First-principles data

We ran PBEsol on RaVF6 (R-3m, rhombohedral) and found that its calculated E_g is 0.00 eV. We ran HSE12 on NiAs-type niobium(II) sulfide ([1-100] axis strained by +3%, remaining dimensions unchanged) and found that its calculated E_g is 0.00 eV. When GaIn5As3Sb3 (Pmm2, orthorhombic) ([100] axis strained by +3.6%, remaining dimensions unchanged) is calculated with LAK (remark: doubtful: the gap is so narrow that the bands may be crossed or inverted), the calculated E_g is 0.11 eV. We ran MS-B86bl on Ca3FeNb2O9 (P-3m1, trigonal) (P = 12 GPa) and found that its calculated E_g is 0.97 eV.